Simulation summary

Q: What does PET-MAD-S 1.6 (machine-learned potential) give for TiNbMoCu [F-43m] (-1% biaxial strain in the (001) plane)?
A: The strain energy Es is 1.049 meV per atom and the avg. in-plane stress (+ = tension) is -1.167 GPa.

Q: What does SevenNet-0 (machine-learned potential) give for Al2In3P3Sb2 [R3m, no. 160] ([11-20]–[0001] shear strain: +1.5%)?
A: The strain energy Es is 0.294 meV per atom and the τ is 0.218 GPa.

Q: What does DFT-PBEsol give for CsBrF2 [Pnnm] (+0.5% biaxial strain in the (010) plane)?
A: The strain energy Es is 0.065 meV per atom and the avg. in-plane stress (+ = tension) is 0.077 GPa.

Task: estimate the r²SCAN+D3(BJ)-ATM result for MgAg2SnS4 [P-42m] (-3% biaxial strain in the (001) plane, other dimensions held).
Answer: strain energy Es 17.91 meV per atom and avg. in-plane stress (+ = tension) -4.311 GPa